r2SCAN on HSE06 geometries gives Au in an interstitial position in alpha-Al2O3 in R-3c (charge 0, spin 1/2, about C1 symmetry, nucleus: O with 3 Al at 1.82 to 1.99 Å and 1 Au at 2.13 Å, 2.13 Å from the atom with the most spin) (remark: this charge is never the stable one) a ¹⁷O quadrupole coupling constant of 2.64 MHz and a ∫(ρ↑ − ρ↓) dV over the atom's Voronoi cell of 0.132 electrons. DFT-HSE06 predicts that an added N atom (bonded to 4 Zn at 1.93 to 2.15 Å; 2.2 Å into the amorphous InGaZn4O7 from the interface) at an O vacancy with added N (charge 0; spin moment 1 μB; 2.2 Å into the amorphous InGaZn4O7 from the interface) in a stack of amorphous InGaZn4O7 capped with amorphous Al2O3 (remark: one small model of the interface) has an IAO-derived net atomic charge q(N) in the ground state of -1.39 e. ωB97X-D3(BJ) predicts that the gas-phase ligand metathesis Ti(CH3CH(CH3)O)4 + SiH2Cl2 ⟶ Ti(CH3CH(CH3)O)3Cl + SiH2ClOCH(CH3)2 has a first reactant's reacting Ti–O bond length of 1.80 Å, a MBO of the reacting Ti–O bond in reactant 1 of 0.97, a Hirshfeld charge of Ti in the first reactant of 0.60 e, a second reactant's reacting Si–Cl bond length of 2.04 Å, a Mayer bond order of the reacting Si-Cl bond in the second reactant of 1.18 and a Hirshfeld charge at the Si center of the second reactant of 0.35 e. optB88-vdW//rev-vdW-DF2 gives O2(ads) → 2 O(ads) on the Ir(211) surface with a preadsorbed MeCp coverage of 1.6 nm⁻² (supercell area of 1.82 nm²) (remark: not checked against measurements; an adsorbed state may be short-lived) a ΔrE for separately adsorbed species of -2.64 eV. PBEsol on r2SCAN geometries gives an extra Ni atom in low-density amorphous SiO2 (q = +2, midgap Fermi level, mean over the most stable site in each supercell) (remark: not checked against measurements; the glass is a bond-switching model) an E_sol (ref. bulk Ni) of 5.38 eV and a solution energy referenced to the isolated Ni atom of -0.08 eV. r2SCAN+rVV10 predicts that the band of the free N-H stretch of hydrogen-bonded NH2 bonded to Si (the lower in wavenumber of 2 such; one mode per cell) at the reacting site after the step N-HfCl(NH2)2* + NH3 → N-Hf(NH2)3* + HCl (earlier: HfCl4 binds at N-H and loses Cl as HCl, then NH3 replaces the grafted group's Cl with NH2, releasing HCl (twice)) on β-Si3N4(0001) with 6.0 NH2 and 6.0 NH per nm² (1.5 nm² cell) (remark: such values missed their lab check in r2SCAN+rVV10; the product may have lower forms) has a harmonic vibrational frequency of 3522 cm^-1 and a harmonic frequency of the deuterated isotopologue (D replacing H) of 2582 cm^-1. r2SCAN+rVV10 predicts that HCOOH adsorbed on bare TiN(111), ending in Ti (coverage 1.08 per nm², reacted: split into OH (on Ti) and CHO (on Ti), 1 C-O bond opened) (remark: this method missed its lab check; the slab's magnetism is unchecked; the slab's magnetism is probably much exaggerated; other products may be lower) has an E_ads for reactive adsorption from the gas phase (negative if exothermic) of -6.03 eV. PBE0-D4//rev-vdW-DF2 gives the sublimation 1/3 Ag3(C8H10F3N2)3(s) → AgC8F3H10N2(g) (C8H10F3N2 has SMILES CC(C)(C)c1cc(C(F)(F)F)[n-]n1) (P21/c molecular crystal, primitive cell of 4 formula units, disorder represented by an ordered model) (remark: the same calculation in rev-vdW-DF2 missed its lab check on differences between like compounds) a static sublimation energy without vibrational contributions of 265.4 kJ mol⁻¹ and a ΔH_sub(298 K) estimated as ΔE_static − 2RT of 260.5 kJ mol⁻¹. r2SCAN+rVV10 gives the reaction SiH3* → SiH2* + H* (decomposition of an adsorbed fragment; the group's H moves to a surface Ga atom that is two bonds from its site, and its Si atom bonds to a surface P atom that is three or more bonds from its site) at two bonded surface atoms (Ga-SiH3 and P-H) on otherwise adsorbate-free GaP(110) (cell area 1.25 nm²) (remark: its k-points omit Γ, so the gap may be too wide) a slab HOMO energy vs. vacuum before reaction of -5.78 eV and a lowest unoccupied orbital energy of the unreacted slab on the vacuum scale of -3.87 eV. r2SCAN+rVV10 predicts that the band of the bend of OH bonded to Si (mixed with the Si-O stretch of OH bonded to Si; motion of the slab's own bonds; the lower in wavenumber of 2 such; 3 modes per cell) at the reacting site after the step O-HfCl3* + glycol → O-HfCl2(OCH2CH2OH)* + HCl (earlier: HfCl4 binds at O-H and loses Cl as HCl) on (101)-oriented alpha-cristobalite SiO2 with 4.9 Q3 Si-OH surface sites per nm² (1.6 nm² surface cell) (remark: not checked against measurements; the product may have lower forms) has an infrared intensity per cell for polarization perpendicular to the surface of 200 km/mol. DFT-HSE06 gives missing O atom with F added, near the boundary of amorphous La2O3 on amorphous SiO2 (depth in a-La2O3 = 3.1 Å, relative to interface 1) (remark: one site in one model; the glass itself may hold the carrier; a lower electronic state wasn't relaxed; this method missed its lab check) a (0/-1) charge transition level above the VBM of amorphous La2O3 of 4.42 eV. DD-r2SCAN gives the Se–vacancy complex (Se_{As}–Vac_{As}) in cubic GaAs (spin magnetic moments of 1 and 0 μB in charge states +1 and 0, respectively) (remark: one charge is never the lowest (negative U); such values missed their lab check) a reorganisation energy λ for q = 0, starting at the q = +1 equilibrium geometry of 0.36 eV. rev-vdW-DF2 predicts that CHNH* dissociation to CNH* + H* on the RuAl(110) surface exposing both Al and Ru (remark: not checked against measurements) has a ΔrE for separately adsorbed species of 0.03 eV. DFT-r2SCAN predicts that N on O's site next to P on Si's site in ZrSiO4 in I41/amd (charge +1, Cs symmetry, atom: the defect's N, with 1 P, 2 Zr and 4 O as neighbours) has a highest single-atom vibrational wavenumber with all other atoms frozen of 912 cm^-1, a ν̃_E (intermediate-stiffness axis, all other atoms fixed) of 465 cm^-1 and a lowest principal Einstein frequency of the atom with the rest of the lattice held fixed of 363 cm^-1. G0W0@ωB97X-D3(BJ)//ωB97X-D3(BJ) predicts that gaseous BCl(OH) (name: chloro(hydroxo)boron) (remark: not checked against measurements) has an ionisation energy of occupied level 1, counted from the highest, degenerate levels grouped of 8.9 eV, an ionisation energy of occupied level 2, counted from the highest, degenerate levels grouped of 12.4 eV, an ionisation energy of occupied level 3, counted from the highest, degenerate levels grouped of 12.5 eV, an ionisation energy of occupied level 4, counted from the highest, degenerate levels grouped of 12.7 eV, an ionisation energy of occupied level 5, counted from the highest, degenerate levels grouped of 14.6 eV and an ionisation energy of occupied level 6, counted from the highest, degenerate levels grouped of 15.3 eV. HSE06 on r2SCAN geometries gives a Zn atom (bonded to 4 O at 1.95 to 2.08 Å) (the higher in coupling of 2 such) in amorphous Ga-Zn oxide (Ga:Zn = 1:5) (defect-free, quenched sample 5) (remark: such values missed their lab check; a learned potential made the glass) a QCC C_Q for Zn-67 of 20.0 MHz. DFT-r2SCAN gives a Ga atom (bonded to 4 O; 3.96 Å from the defect) at interstitial H (charge +1; as a hydroxyl; nearest metals Zn at 2.2 Å, Zn at 2.4 Å, In at 2.6 Å, Zn at 2.6 Å and Ga at 2.9 Å) in amorphous mixed oxide of indium, gallium and zinc in the atomic proportions 1:3:2 (remark: not checked against measurements; a learned potential made the glass; without the cell's charged background, about 0.2 eV higher per unit of positive charge; with the core hole its sign may differ) an initial-state Ga 1s core-level shift (CLS) from the mean Ga binding energy in the defect-free film of 0.24 eV and an initial-state ΔBE(Ga 1s) vs. the same atom without the defect of 0.11 eV. optB88-vdW//rev-vdW-DF2 predicts that SiCl3CH3 adsorbed on the NiSi (010) facet terminated by nickel and silicon (b axis shortest, c axis longest) (remark: the same calculation in rev-vdW-DF2 missed its lab check on binding energies) has a ΔG of adsorption at 200 °C and a pressure of 10 Pa, harmonic adsorbate model of 0.67 eV, a ΔG of adsorption at 300 °C and a pressure of 10 Pa, harmonic adsorbate model of 0.91 eV and a ΔG of adsorption at 400 °C and a pressure of 10 Pa, harmonic adsorbate model of 1.14 eV. LAK on r2SCAN geometries predicts that an O atom (bonded to 1 In and 3 Zn; 2.88 Å from the defect) at interstitial H (charge +1; as a hydroxyl; nearest metals Zn at 2.3 Å, Zn at 2.5 Å, In at 2.7 Å, In at 2.7 Å and In at 2.7 Å) in amorphous indium zinc oxide with an atomic In:Zn ratio of 1:2 (remark: such values missed their lab check; a learned potential made the glass) has a C_Q(¹⁷O) of 2.30 MHz. DFT-HSE06 gives Br on Te's site in Bi3SbTe6 in R-3m (an ordered alloy, on the 3a site with 6 Bi neighbours at a mean 3.26 Å, with the pure elements as reservoirs) (remark: not checked against measurements) a formation energy (EF = Eg/2) of -0.59 eV, a preferred defect charge q with the electron chemical potential at mid-gap of 1 e and an E_f(q = +1, EF = E_VBM) of -0.95 eV. RPBE ΔSCF on r2SCAN+rVV10 geometries gives a Si atom (bonded to 3 H and N, and to Ti of the surface) of intact adsorbed SiH3(NiPr2) on bare (001) surface of C54-TiSi2 (surface coverage 0.64 nm⁻²) (remark: not checked against measurements; the thin slab distorts; the surface is metastable, as it has a lower form; a bond of the surface opens) a vacuum-referenced Si 2p3/2 BE shift (adsorbate-free substrate's work function added) from the gas-phase SiH3(NiPr2) value for Si with bonds to 3 H and N of -2.41 eV. HSE06-D3(BJ)//r2SCAN+rVV10 gives the ligand transfer F* + HCl → Cl* + HF, which hands Cl to the added Hf atom (originally bonded to 6 F) on HfF4(100) with an extra HfF4 formula unit (1.52 nm² supercell) (remark: r2SCAN+rVV10 missed its lab check on barriers; a more strongly bound state lies off this path) an overall activation barrier including product desorption (maximum energy increase from any state to a subsequent one) of 0.75 eV. r2SCAN-D4/SMD//B3LYP-D4 predicts that H2O2/NH3 oxidation of the Si-Si bond in SiH(OSiH3)2-SiH3, a cluster model of the native oxide on silicon, in water (3 additional explicit water molecules, 1 M preassociated etchant, stepwise oxidation) (remark: this method missed its lab check) has a ΔG(separated reactants → reactant complex) at 25 °C of 34.1 kJ mol⁻¹, a Gibbs free energy change for forming the intermediate adduct from the separated reactants at 25 °C of 17.1 kJ mol⁻¹, a Gibbs free energy of TS2 (Si–O formation, Si–Si and O–O cleavage, H transfer) relative to the separated reactants at 25 °C of 14.5 kJ mol⁻¹ and a G_rel of the product complex (25 °C, reference: infinitely separated reactants) of -523.9 kJ mol⁻¹. r2SCAN molecular dynamics gives the recoil ejection of AlCl2 from the surface of surface obtained by adding 8.9 Cl atoms per nm² to bare Al(110) (AlCl2 given 3.123 eV along the outward surface normal as one unit, bound by 2 Al-Cl bonds, Al 1.66 Å beneath the top atom, 0.90 nm² cell, T = 0 K, one MD run, leaving fragment counted as the kicked atoms and any ligands that stayed on them, without those that detached) (remark: may be off, as the trajectory didn't conserve energy well) a maximum decelerating force on the outgoing fragment of 2.31 eV/Å and a rise of the departing fragment at the maximum attractive force of 1.08 Å. BEEF-vdW on rev-vdW-DF2 geometries gives an ordered monolayer of the alcohol C8H18O (R-OH → RO* + H*, R = octyl, H* on a surface anion) on bare (001)-oriented monoclinic ZrO2 surface (molecular coverage 2.48 nm⁻², 2 per periodic cell) (remark: not checked against measurements; the surface may rebuild to a lower form) an energy change per molecule on reaction of the gas with the uncoated surface (negative if energy is released) of -1.94 eV. DFT-r2SCAN predicts that an O atom (bonded to 2 Ga and 1 Zn; 3.53 Å from the defect) at interstitial H (charge -1; as H on metal; nearest metals Ga at 1.6 Å, Zn at 1.8 Å, Zn at 3.0 Å, Ga at 3.4 Å and Ga at 3.4 Å) in amorphous gallium zinc oxide with an atomic Ga:Zn ratio of 2:1 (remark: not checked against measurements; a learned potential made the glass; usually not the lowest form at this charge; without the cell's charged background, about 0.2 eV higher per unit of positive charge; with the core hole its sign may differ) has an initial-state O 1s core-level shift (CLS) from the mean O binding energy in the defect-free film of -0.04 eV and an initial-state ΔBE(O 1s) vs. the same atom without the defect of -0.03 eV. ωB97M-V/SMD//B3LYP-D4 with no outer waters predicts that GeOF(OH)²⁻ (aq) (TPY-3 geometry, singlet spin state) has a HOMO energy of -7.300 eV, an E_LUMO (possibly a diffuse state) of 1.570 eV, a solvation energy from a continuum solvent model of -991.0 kJ mol⁻¹ and a dipole moment (origin at the center of mass) of 7.88 D. HSE06 (partly with r2SCAN force constants) + T-matrix and Boltzmann transport predicts that Ta incorporated on the Al sublattice in cubic AlP (charge +2, defect conc. 1E20 cm-3, w/o free-carrier scattering) (remark: the same calculation in r2SCAN missed its lab check on dopants that give free carriers; the defect's scattering is probably a little low; from a small supercell, whose images affect the defect strongly) has an average phonon-defect scattering rate at 1 THz due to force-constant changes only of 0.18 ns⁻¹, an average phonon-defect scattering rate at 1.5 THz due to force-constant changes only of 0.97 ns⁻¹, an average phonon-defect scattering rate at 2 THz due to force-constant changes only of 3.5 ns⁻¹, an average phonon-defect scattering rate at 3 THz due to force-constant changes only of 25 ns⁻¹, an average phonon-defect scattering rate at 4 THz due to force-constant changes only of 61 ns⁻¹ and an average phonon-defect scattering rate at 6 THz due to force-constant changes only of 66 ns⁻¹. HSE06 (partly with r2SCAN force constants) + T-matrix and Boltzmann transport gives W incorporated on the C sublattice in 4H-SiC in P6_3mc (4H, h-site C, charge +3, 1 unpaired electron, W relaxed away from the site like an interstitial beside a vacancy, defect density 1e20 cm⁻³, without free-carrier scattering, at 300 K in the relaxation-time approximation) (remark: the same calculation in r2SCAN missed its lab check on dopants that give free carriers; the defect's scattering is probably a little low; leaves out scattering by the defect's spin or reorientation; from a small supercell, whose images affect the defect strongly) a cut-off frequency below which phonon modes account for 50% of the lattice heat conduction of 2.1 THz and a phonon mean-free-path threshold below which 50% of heat conduction occurs of 650 nm. DFT-r2SCAN predicts that C on O's site next to La on Zr's site in HfZrO4 in Pc (an ordered alloy, in its lowest form at each charge) (remark: not checked against measurements) has a defect relaxation volume for q = 0 of 15.6 Å3. ωB97X-D3(BJ) predicts that the transition state of the gas-phase protolysis Ru(dmpd)2 + HI → Ru(dmpd)I + Hdmpd (singlet path, step 1 of 2; Hdmpd: 2,4-dimethyl-1,3-pentadiene, dmpd: 2,4-dimethylpentadienyl) has a hydrogen–carbon distance for the bond that the reaction forms of 1.74 Å and a Mayer bond index of the H-C bond that the reaction creates of 0.17. r2SCAN+rVV10 gives the reaction Hf-O + CH3OH → Hf-OCH3 + H-O of one molecule with one Hf-O bond in a-HfSiO4 (in the reaction product formed at one typical 2.02 Å bond, where the attacked Hf had 6 O ligands and the departing O bound 3 Hf at 113° and 147° to that bond) (remark: a learned potential made the glass; other bonds change too; the attacked bond doesn't fully break) a net atomic charge on the attacked Hf (Bader) of 2.64 e, a q_Bader(leaving O) of -1.35 e, a Bader charge q of the O from the incoming molecule of -1.21 e and a partial charge (Bader) on the transferred H of 0.64 e.